Ta2WSi2 (P4/mbm), neutral Ta vacancy, 30-atom cell, from the pure elements | MS1 (remark: doubtful: it includes the strain energy of another functional's geometry) | defect formation energy: 1.6 eV